Computed values

With the study of adsorption in BEEF-vdW (on RPBE's structures), we obtain for the (111) facet of Pd6YCaB (F-43m, No. 216) (slab: large) a Bayesian error estimate σ for the adsorption energy of oxygen (BEEF-vdW) of 0.21 eV.
Calculations on the (111) surface of TcIn26P26Se (F-43m) with r2SCAN+rVV10 yield a surface energy of 1.02 J m-2.
Calculations on the (0001) facet of V4C3S2 (P-3m1, No. 164) with r2SCAN yield a WF of 5.46 eV.
With r2SCAN, we obtain for Fe3Pd (P4/nmm) a modulus of elasticity in shear of 60 GPa and a modulus of elasticity in tension of 160 GPa.